{"compound": "Ag9Cu (110) surface", "space_group": "Pmmm, no. 47", "system": "4.6 Å thin film", "method": "HSE06", "remark": "doubtful: it includes the strain energy of another functional's geometry", "surface energy [J/m²]": 0.79}
{"compound": "Hf2TiCrN4 (100) surface", "space_group": "I-4m2, no. 119", "system": "6.6 Å thin film", "method": "WC", "remark": "doubtful: it includes the strain energy of another functional's geometry", "surface energy [J/m²]": 1.59}